SnS-type PbGeSe2 monolayer, GeSe side up and PbSe side down, geometry optimization started from a polar phase by PBEsol (remark: not checked against measurements) => mean effective charge of a metal cation over its polar off-centre shift 4.8 e